Calculated properties

Compound & Symmetry & System & Functional & Remark & Result \\
\hline
a-InGaZnO₄ cooled at a rate of 3 × 10¹² K/s & - & O atom (neighbours Zn at 2.00 Å (which has 4 O), In at 2.02 Å (5 O), In at 2.11 Å (6 O); 2.62 Å from the defect) at an O vacancy holding two H (charge 0; as two H on metals; the missing O was bonded to 2 In and 1 Ga; nearest metals Ga at 1.9 Å, In at 2.0 Å, In at 2.5 Å, Zn at 3.1 Å and Ga at 3.4 Å) & LAK ΔSCF on r²SCAN geometries & not checked against measurements; a learned potential made the glass & core-level O 1s binding-energy shift (relative to its element's mean in the defect-free film) -0.68 eV \\
m-HfO₂(001) on a-SiO₂ & - & O atom (bonded to 4 Hf at 2.07 to 2.79 Å; 1.9 Å from the defect's centre; 2.2 Å into the monoclinic HfO2 from the interface) at an O vacancy (charge +2; 1.5 Å into the monoclinic HfO2 from the interface) in a stack & HSE06 ΔSCF & atoms' shifts narrowly missed their lab check; one small model of the interface & core-level O 1s binding-energy shift (relative to the mean line inside the monoclinic HfO2 without the defect) 1.27 eV \\
CH₃-terminated amorphous SiO₂ (4.1 Si-CH₃ nm⁻²) & - & O atom (in OH; bonded to H, and to C of the surface; donating an H bond to O) of reacted O3 (split into CH3O (with CH3 from the slab, with no bond to the surface) and O2 (on C and Si)), coverage 0.69 per nm² & HSE06 ΔSCF on r²SCAN+rVV10 geometries & not checked against measurements; one small patch, and a learned potential made the glass; other products may be lower & core-level O 1s binding-energy shift (relative to O bonded to O in gaseous O3) -3.53 eV \\
amorphous phase of In-Ga-Zn-O with 4:2:3 cation stoichiometry & - & O atom (of a hydroxyl; neighbours In at 2.08 Å (which has 6 O), In at 2.20 Å (5 O); H at 0.971 Å; 0.97 Å from the defect) at interstitial H (charge +1; as a hydroxyl; nearest metals Ga at 2.4 Å, Zn at 2.5 Å, In at 2.5 Å, Zn at 2.7 Å and In at 2.7 Å) & r²SCAN ΔSCF & a learned potential made the glass; without the cell's charged background, about 0.2 eV higher per unit of positive charge & core-level O 1s binding-energy shift (relative to its element's mean in the defect-free film) 1.48 eV \\
bilayer of a-ZrO₂ on top of a-Al₂O₃ & - & O atom (bonded to 3 Al at 1.73 to 2.00 Å; 4.0 Å from the defect's centre; 2.6 Å into the amorphous Al2O3 from the interface) at interstitial H (charge -1; 0.3 Å into the amorphous ZrO2 from the interface) in a stack & r²SCAN ΔSCF on HSE06 geometries & atoms' shifts narrowly missed their lab check; one small model of the interface; includes this model's interface dipole & core-level O 1s binding-energy shift (relative to the mean line inside the amorphous ZrO2 without the defect) 0.23 eV \\
HfO2/SiO2 on Si(001) (model 2) & - & O atom (bonded to 2 Si at 1.64 to 1.65 Å with an angle of 152°; 1.6 Å from the defect's centre; 0.1 Å into the Si from the Si/SiO2 interface at the channel's lower face) at a Si dangling bond (backed by two Si and one O) (charge 0; spin moment 1 μB; 0.6 Å into the Si from the Si/SiO2 interface at the channel's lower face) in a stack & PBEsol ΔSCF on HSE06 geometries & atoms' shifts narrowly missed their lab check; one small model of the interface; the mean of any spin-split line; includes this model's interface dipole & core-level O 1s binding-energy shift (relative to the mean line inside the amorphous SiO2 on the channel's upper face without the defect) -1.43 eV \\
m-hafnia & - & F–Al defect pair (Fᵢ–Al_Hf), charge -2, on the O site with 3 Hf at 2.04 to 2.14 Å, atom: O with 1 Al at 1.83 Å, 2 Hf at 2.06 to 2.07 Å and 1 F at 2.37 Å, 1.8 Å from the defect & HSE06 ΔSCF on r²SCAN geometries & such values missed their lab check & core-level O 1s binding-energy shift (relative to the same site in the perfect crystal) -0.44 eV; core-level O 1s binding-energy shift (relative to the mean over O's sites in the perfect crystal) -0.69 eV \\
amorphous phase of In-Ga-Zn-O with 2:2:1 cation stoichiometry & - & O atom (of a hydroxyl; neighbours Ga at 1.99 Å (which has 4 O), In at 2.24 Å (6 O), In at 2.25 Å (6 O); H at 0.988 Å; 0.99 Å from the defect) at interstitial H (charge +1; as a hydroxyl; nearest metals In at 2.6 Å, Ga at 2.6 Å, In at 2.7 Å, Ga at 2.7 Å and Ga at 3.0 Å) & HSE06 ΔSCF on r²SCAN geometries & a learned potential made the glass; without the cell's charged background, about 0.2 eV higher per unit of positive charge & core-level O 1s binding-energy shift (relative to its element's mean in the defect-free film) 2.29 eV \\
amorphous phase of In-Ga-Zn-O with 3:1:1 cation stoichiometry & - & O atom (neighbours In at 2.12 Å (which has 6 O), In at 2.19 Å (5 O), In at 2.20 Å (6 O), In at 2.25 Å (6 O)), defect-free, quenched sample 3 & HSE06 ΔSCF on r²SCAN geometries & not checked against measurements; a learned potential made the glass & core-level O 1s binding-energy shift (relative to its element's mean in the defect-free film) -0.02 eV \\
hydroxylated wurtzite ZnO(0001) surface with 5.6 OH per nm² in bridge sites & - & O atom (in ClMoO2; bonded to Mo) of the adsorbed product of the step O-H* + MoO2Cl2 → O-MoO2Cl* + HCl, coverage 0.92 per nm² & HSE06 ΔSCF on r²SCAN+rVV10 geometries & not checked against measurements; the slab has an unscreened polarization field; the product may have lower forms; less sure, as electrons probably drifted into a level that the hole pulls down & core-level O 1s binding-energy shift (relative to O bonded to Mo in gaseous MoO2Cl2) -4.29 eV \\
bilayer of a-HfO₂ on top of a-In₃GaZn₂O₈ & - & O atom (bonded to 1 Ga at 1.80 Å, 1 Zn at 1.95 Å and 1 In at 2.14 Å; 3.0 Å from the defect's centre; 1.7 Å into the amorphous In3GaZn2O8 from the interface) at an O vacancy with added F (charge +1; 0.6 Å into the amorphous In3GaZn2O8 from the interface) in a stack & PBEsol ΔSCF on HSE06 geometries & atoms' shifts narrowly missed their lab check; one small model of the interface; includes a wider rearrangement of the stack & core-level O 1s binding-energy shift (relative to the mean line inside the amorphous In3GaZn2O8 without the defect) 0.28 eV; initial-state part of the O 1s shift (relative to the mean line inside the amorphous In3GaZn2O8 without the defect) 0.18 eV; final-state (screening) part of the O 1s shift (relative to the mean line inside the amorphous In3GaZn2O8 without the defect) 0.10 eV \\
alpha-Al2O3 & R-3c & C on Al's site next to C on Al's site, charge +2, atom: O with 1 C at 1.27 Å and 2 Al at 1.96 to 2.21 Å, 1.3 Å from the defect & PBEsol ΔSCF on r²SCAN geometries & such values missed their lab check & core-level O 1s binding-energy shift (relative to the perfect crystal) 2.64 eV \\
bare C54-TiSi2(001) & - & O atom (bonded to H and O) of intact adsorbed H2O2, coverage 0.64 per nm² & r²SCAN ΔSCF on r²SCAN+rVV10 geometries & not checked against measurements; the thin slab distorts; the surface is metastable, as it has a lower form; at best metastable, as a reacted form is lower & core-level O 1s binding-energy shift (relative to O bonded to H and O in gaseous H2O2, after adding the adsorbate-free surface's work function) -5.73 eV; initial-state part of the O 1s shift (relative to O bonded to H and O in gaseous H2O2, after adding the adsorbate-free surface's work function) 0.25 eV; final-state (screening) part of the O 1s shift (relative to O bonded to H and O in gaseous H2O2, after adding the adsorbate-free surface's work function) -5.98 eV \\
Mo(110), with half a layer of O in threefold hollows (2×1) & - & O atom (in C2H5O; bonded to C, and to 3 Mo of the surface) of reacted Si(OEt)4 (split into C6H15O3Si (on Mo and O) and C2H5O (on Mo)), coverage 0.89 per nm² & r²SCAN ΔSCF on r²SCAN+rVV10 geometries & not checked against measurements; other products may be lower & core-level O 1s binding-energy shift (relative to O bonded to C and Si in gaseous Si(OEt)4, after adding the adsorbate-free surface's work function) -0.57 eV; initial-state part of the O 1s shift (relative to O bonded to C and Si in gaseous Si(OEt)4, after adding the adsorbate-free surface's work function) 2.80 eV; final-state (screening) part of the O 1s shift (relative to O bonded to C and Si in gaseous Si(OEt)4, after adding the adsorbate-free surface's work function) -3.37 eV \\
glassy Ga₂O₃ & - & O atom (neighbours Ga at 1.84 Å (which has 4 O), Ga at 1.88 Å (5 O), Ga at 1.95 Å (3 O); 3.14 Å from the defect) at an O vacancy holding one H (charge -1; as H on metal; the missing O was bonded to 3 Ga; nearest metals Ga at 1.6 Å, Ga at 1.6 Å, Ga at 2.1 Å, Ga at 3.3 Å and Ga at 3.4 Å) & LAK ΔSCF on r²SCAN geometries & not checked against measurements; a learned potential made the glass; metals trap two of the electrons, and in HSE06 such forms are almost never as stable as charge +1; without the cell's charged background, about 0.2 eV higher per unit of positive charge & core-level O 1s binding-energy shift (relative to its element's mean in the defect-free film) 0.43 eV \\
HfO₂/SiO₂/Si₀.₇₅Ge₀.₂₅(001) (channel strained to Si) & - & O atom (bonded to 2 Si at 1.63 Å with an angle of 134°; 2.9 Å into the amorphous SiO2 from the Si0.75Ge0.25/SiO2 interface at the channel's upper face) in a stack & HSE06 ΔSCF & atoms' shifts narrowly missed their lab check; one small model of the interface; the alloy is an ordered stand-in & core-level O 1s binding-energy shift (relative to the mean line inside the amorphous SiO2 on the channel's upper face) 0.02 eV \\
amorphous phase of In-Ga-Zn-O with 2:1:1 cation stoichiometry & - & O atom (neighbours Ga at 1.91 Å (which has 4 O), Zn at 1.96 Å (4 O), In at 2.24 Å (6 O), In at 2.33 Å (6 O); 2.3 Å from the defect) at an O vacancy (charge +2; the missing O was bonded to 1 In and 2 Ga; nearest metals In at 2.0 Å, Ga at 2.6 Å, Ga at 2.7 Å, Zn at 3.1 Å and Zn at 3.3 Å) & r²SCAN ΔSCF & not checked against measurements; a learned potential made the glass; without the cell's charged background, about 0.2 eV higher per unit of positive charge & core-level O 1s binding-energy shift (relative to its element's mean in the defect-free film) 0.50 eV \\
amorphous In-Zn oxide (In:Zn = 1:2) & - & O atom (neighbours Zn at 1.94 Å (which has 4 O), Zn at 1.97 Å (3 O), Zn at 2.07 Å (4 O), Zn at 2.17 Å (5 O); 2.73 Å from the defect) at an O vacancy (charge +2; the missing O was bonded to 1 In and 3 Zn; nearest metals Zn at 2.0 Å, Zn at 2.2 Å, In at 2.4 Å, Zn at 2.7 Å and Zn at 3.3 Å) & r²SCAN ΔSCF & not checked against measurements; a learned potential made the glass; includes a lasting rearrangement of the glass; without the cell's charged background, about 0.2 eV higher per unit of positive charge & core-level O 1s binding-energy shift (relative to its element's mean in the defect-free film) 0.12 eV \\
amorphous In-Ga-Zn oxide (In:Ga:Zn = 2:3:1) & - & O atom (neighbours Ga at 1.83 Å (which has 4 O), Ga at 1.94 Å (5 O), Zn at 2.25 Å (5 O), In at 2.38 Å (6 O); 2.39 Å from the defect) at an O vacancy (charge +2; the missing O was bonded to 2 Ga and 1 Zn; nearest metals Zn at 1.6 Å, Ga at 2.4 Å, Ga at 2.7 Å, Zn at 3.5 Å and Ga at 3.5 Å) & r²SCAN ΔSCF & not checked against measurements; a learned potential made the glass; without the cell's charged background, about 0.2 eV higher per unit of positive charge & core-level O 1s binding-energy shift (relative to its element's mean in the defect-free film) 0.12 eV \\
monoclinic ZrO2 & P21/c & Ge on Zr's site next to interstitial O, charge -2, on the O site with 3 Zr at 2.05 to 2.16 Å, atom: O with 3 Zr at 2.04 to 2.28 Å and 4 O at 2.42 to 2.61 Å, part of the defect & HSE06 ΔSCF on r²SCAN geometries & such values missed their lab check & core-level O 1s binding-energy shift (relative to the mean over O's sites in the perfect crystal) -1.33 eV \\
bilayer of a-Al₂O₃ on top of a-InGaZnO₄ & - & O atom (bonded to 1 Ga at 1.88 Å, 2 Zn at 2.04 to 2.06 Å and 1 In at 2.32 Å; 6.6 Å into the amorphous InGaZnO4 from the interface) in a stack & HSE06 ΔSCF & atoms' shifts narrowly missed their lab check; one small model of the interface & core-level O 1s binding-energy shift (relative to the mean line inside the amorphous InGaZnO4) 0.48 eV \\
Al2SiO5 on GaN(0001) & - & O atom (bonded to 1 Si at 1.67 Å and 2 Al at 1.79 to 2.00 Å; 3.0 Å into the amorphous Al2SiO5 from the interface at the N face (000-1) of GaN) in a stack & HSE06 ΔSCF & atoms' shifts narrowly missed their lab check; one small model of the interface & core-level O 1s binding-energy shift (relative to the mean line inside the amorphous Al2SiO5) 0.05 eV \\
beta-silicon nitride & P6₃/m & O–O defect pair (Oᵢ–O_N), charge -3, on the N site with 3 Si at 1.73 to 1.74 Å, atom: O with 2 Si at 1.73 to 1.76 Å, part of the defect & PBEsol ΔSCF on r²SCAN geometries & such values missed their lab check & core-level O 1s binding-energy shift (relative to O on N's site at charge +1) -6.23 eV \\
amorphous phase of In-Ga-Zn-O with 10:1:1 cation stoichiometry & - & hydroxyl's O at interstitial H (charge -1; with two electrons trapped on metals) & LAK ΔSCF on r²SCAN geometries & a learned potential made the glass; without the cell's charged background, about 0.2 eV higher per unit of positive charge; most sites may ionize in a larger cell; some sites aren't minima in HSE06; most sites include a lasting rearrangement of the glass; most sites are probably less stable than at charge +1 & core-level O 1s binding-energy shift (relative to its element's mean in the defect-free film, mean over 17 sites) 1.59 eV; core-level O 1s binding-energy shift (relative to its element's mean in the defect-free film, lowest of 17 sites) 0.53 eV; core-level O 1s binding-energy shift (relative to its element's mean in the defect-free film, highest of 17 sites) 2.33 eV; core-level O 1s binding-energy shift (relative to its element's mean in the defect-free film, mean over the 4 sites where it's bonded to 2 In) 1.32 eV; core-level O 1s binding-energy shift (relative to its element's mean in the defect-free film, mean over the 3 sites where it's bonded to 2 In and 1 Zn) 1.77 eV; core-level O 1s binding-energy shift (relative to its element's mean in the defect-free film, mean over the 7 sites where it's bonded to 3 In) 1.60 eV \\